Calculated properties

1. TiIr2Al (Fm-3m): rVV10 volume per atom 14.8 A^3/atom
2. Ga$_2$NP (P$\bar{4}$m2): PBEsol theoretical VBM–CBM gap 0.52 eV